{"compound": "AlWMoNi", "space_group": "No. 216", "method": "MACE-MPA-0 (machine-learned potential)", "remark": "without LO-TO splitting", "highest zone-center phonon frequency [cm⁻¹]": 238}
{"compound": "Cd2SeTe", "space_group": "P-4m2", "method": "bond-order (force field)", "energy relative to the Pmc21 structure [meV/atom]": 3.52}